amorphous InGaZnO4 of low density (5.53 g/cm³), O atom (bonded to 1 In, 1 Ga and 1 Zn; 3.41 Å from the defect) at interstitial H (charge -1; as a hydroxyl; nearest metals Ga at 2.3 Å, Zn at 2.6 Å, In at 2.8 Å, In at 2.8 Å and Zn at 2.9 Å) / r2SCAN meta-GGA (remark: not checked against measurements; a learned potential made the glass; it may ionize in a larger cell; metals trap two of the electrons, and in HSE06 such forms are almost never as stable as charge +1; includes a lasting rearrangement of the glass; without the cell's charged background, about 0.2 eV higher per unit of positive charge; with the core hole its sign may differ) / initial-state chemical shift of the O 1s binding energy from its mean in the defect-free film: 0.11 eV / initial-state O 1s core-level shift (CLS) from the same atom's binding energy in the pristine structure: 0.36 eV